Calculated properties

PBE run on Sc2GaN3 [Immm], (010) surface, 9.0 Å film finished: electron affinity (EA) = 3.09 eV